Computed values

low-density amorphous structure of InGaZnO4 at 5.53 grams per cubic centimetre, In atom (neighbours O at 2.09, 2.15, 2.16 and 2.16 Å; nearest metal Zn at 2.91 Å; 1.85 Å from the defect) with the most spin in its sphere at an O vacancy (charge +1; the missing O was bonded to 3 In and 1 Zn; nearest metals In at 1.9 Å, Zn at 2.2 Å, In at 2.5 Å, In at 2.8 Å and In at 2.9 Å) by r2SCAN (remark: not checked against measurements; a learned potential made the glass; this method's Ga and In couplings were 30 to 70% too small in two measured radicals; the isotropic part lacks core polarization; this form is never the stable one in HSE06) => isotropic ¹¹⁵In HFCC 2355 MHz, smallest-magnitude eigenvalue of the In-115 hyperfine matrix 2286 MHz, ¹¹⁵In hyperfine coupling tensor principal component (intermediate in magnitude) 2291 MHz, A_max(¹¹⁵In) (hyperfine principal value of largest magnitude) 2486 MHz